Computed values

crystal & space group & system & theory & result & experiment \\
\hline
bismuth & P4/nmm & external pressure of 1.5 GPa & optB88-vdW & computed Eg 0.00 eV & Bi (phase not stated): band gap 0.8 eV (monolayer, planar honeycomb bonded to SiC(0001), topologically nontrivial gap) \\
HfZrSn2S8 & P3m1 & +1.6% biaxial strain in the (0001) plane, other dimensions held & HSE06@PBE & computed lowest direct bandgap 2.605 eV & - \\
Ti8C5 & R-3m & [0001] axis strained uniaxially by +1.5% & GFN1-xTB (tight binding) & volume 11.9 Å3/atom & - \\
SrAlGe & P-6m2 & at the lattice parameters of BaAlGe & PBEsol & nearest-neighbor distance averaged over all atoms 2.855 Å; mean distance d_avg of the 12 nearest atoms from the Sr site 3.561 Å & - \\
SiO2 & P6222 & +1.5% uniaxial strain along [1-100] & r2SCAN & avg. transverse strain εT -0.487 % & - \\
ordered Mg0.2Zn0.8O & R-3m & - & PBE & lattice constant a 3.057 Å; c-axis lattice parameter 37.38 Å; theoretical density 6.026 g cm⁻³; nearest-neighbor distance averaged over all atoms 2.154 Å & - \\
Ta5C6 & P63/mcm & - & PBEsol & volume 11.7 Å3/atom & - \\
Al3NP2 & P3m1 & - & PBE & volume 17.2 Å3/atom & - \\
Ag3Al5 & P4/mmm & - & PET-OMAD-S (machine-learned potential) & second-order elastic constant C44 12.44 GPa; Poisson's ratio from the Hill-averaged bulk and shear moduli 0.386; polycrystalline P-wave velocity 4.596 km/s; aggregate shear-wave velocity VS 1.979 km/s; Debye temperature from elastic constants 262.8 K & - \\
zinc-blende boron phosphide & - & - & PBE & G_VRH 165.7 GPa; E_VRH 370.0 GPa; second-order elastic constant C11 343.4 GPa; second-order elastic constant C12 69.70 GPa; second-order elastic constant C44 188.2 GPa & shear modulus 136 GPa, Young's modulus 324 GPa, C11 315 GPa (293 K), C12 100 GPa (293 K), C44 160 GPa (zincblende, 298 K, Brillouin scattering) \\
SnV2S6 & - & sheet, at the lattice parameters of SnPt2S6 & PBE & nearest-neighbor distance averaged over all atoms 2.440 Å; z_max − z_min of the atomic positions 2.695 Å; mean distance d_avg of the 6 nearest atoms from the V site 2.419 Å & - \\
NiCdO4 & Amm2 & external pressure of 5 GPa & vdW-DF-C09 & electronic density of states near the Fermi level (within about 0.2 eV) 0.487 states/eV per atom; spin polarisation near the Fermi level -10.18 %; largest atomic spin magnetic moment 0.133 μ_B & - \\